Formula	Symmetry	Case	Functional	Remark	Result
isolated Bi atom on substrate-free 1H-MoS2 single layer with two side-by-side through-thickness S divacancies	-	at the relaxed adatom position	r2SCAN+rVV10	-	q_Bader(Bi) 0.31 e; Hirshfeld magnetic moment of Bi 0.23 μB; net spin magnetization 1 μB; closest Bi–Mo distance 2.81 Å
amorphous SiO2 film surface with an areal OH density of 4.1/nm²	-	reaction [C4H7O2]* + Ru(tmm)(CO)3 → [C4H7O2]Ru(tmm)(CO)2* + CO (Ru(tmm)(CO)3 = tricarbonyl(trimethylenemethane)ruthenium) at a full inhibitor layer of butanoic acid (bound by nPrCOOH + OH* → C4H7O2* + H2O; 3.4 per nm²), less one molecule per cell,, at a gas pressure of 10 Pa, in a 1.45 nm² simulation cell	transition-state theory on rev-vdW-DF2//r2SCAN+rVV10	not checked against measurements; an unconfirmed saddle; one patch of a glass that a learned potential made; the separated products may be too high; the slab has a lower form; with estimated vibrations	lg(r_net / s⁻¹) per site, competing pathways excluded, T = 150 °C -15.6; lg(r_net / s⁻¹) per site, competing pathways excluded, T = 250 °C -12.9; lg(r_net / s⁻¹) per site, competing pathways excluded, T = 350 °C -11.1
a rearranged form of fluorinated wurtzite ZnO(10-10), with F, after adsorbing 3.0 HF per nm²	-	1.34 nm² cell	r2SCAN+rVV10	a rebuilt layer, which a real surface needn't reach; from a provisional projection	ICOHP(H-O), mean for added H bonded to 1 O -9.42 eV; mean H-O bond order (ICOBI) for added H bonded to 1 O 0.77
cubic Al	Fm-3m, no. 225	H_i-S_Al defect pair (S off-center), supercell of 108 sites, d(H–S) = 2.52 Å, no host neighbors in common, CN(H–Al) = 3, CN(S–Al) = 3	DFT (r2SCAN)	-	off-center displacement of S 0.78 Å
H solute at the fcc Rh Σ3 (112)[1-10] STGB	-	segregant areal density 1.41 nm^-2	DFT (PBEsol)	the same calculation in r2SCAN missed its lab check	ΔE_seg of the lowest-energy segregation site vs. the most stable bulk Rh site (negative = favourable) -0.25 eV
YAuGe	P63mc	r2SCAN structure	r2SCAN + spin-orbit coupling + Boltzmann transport with a constant mean free path	the same calculation in r2SCAN missed its lab check; the mean Hall coefficient's sign depends on the scattering that is assumed; so anisotropic that a polycrystal's value can lie far from the mean	ordinary Hall effect (OHE) coefficient in a weak a-axis magnetic field at 295 K (negative for electrons) -44.5 ×10⁻¹⁰ m³/C; ordinary Hall resistivity per unit field ρH/B at 295 K for weak B along c (negative for electron-like conduction) -5.46 ×10⁻¹⁰ m³/C; ordinary ⟨RH⟩ (295 K, B → 0, orientation average) -31.5 ×10⁻¹⁰ m³/C
post-reaction complex for the gas-phase ligand metathesis ZrCl4 + Zn(C2H5)2 → Zr(C2H5)Cl3 + Zn(C2H5)Cl	-	S = 0	PW6B95-D3(BJ)//ωB97X-D3(BJ)	not checked against measurements	H_rel (298 K, separated reactants as zero) -58.6 kJ/mol
monoclinic HfO2	P2_1/c, no. 14	oxygen vacancy, charge -1, spin 1/2, on the O site with 4 Hf at a mean 2.20 Å, about C1 symmetry, nucleus: Hf with 6 O at 2.05 to 2.25 Å, 3.39 Å from the atom with the most spin	hybrid DFT (HSE06)	hardly checked against measurements for such a metal; the orbital term is left out, and may be large; the isotropic part lacks core polarization	smallest-magnitude principal value of the ¹⁷⁷Hf hyperfine tensor 43.9 MHz; intermediate-magnitude principal value of the ¹⁷⁷Hf hyperfine tensor 45.6 MHz; principal component of A(¹⁷⁷Hf) with the largest absolute value 58.1 MHz